Computed values

Crystal	Space group	Method	E_form [eV atom⁻¹]
Zn2Hg2As2BrCl	P3m1	GGA-PBEsol	-0.27